hafnium titanium tin sulfide (HfTiSn<sub>2</sub>S<sub>8</sub>) [C2/m, #12]
functional: optB86b-vdW
remark: doubtful: it includes the strain energy of another functional's geometry
enthalpy of formation: -1.01 eV/atom

S3 Se3 Sn2 Ti1, two-dimensional crystal
functional: r2SCAN meta-GGA
enthalpy of formation: -0.70 eV/atom

Ga5AsSb4 [I-4m2]
functional: DFT (PBE)
enthalpy of formation: -0.18 eV/atom

scandium zinc aluminum oxide (ScZnAlO<sub>4</sub>) [R3m, #160]
functional: SevenNet-l3i5 (machine-learned potential)
enthalpy of formation: -2.74 eV/atom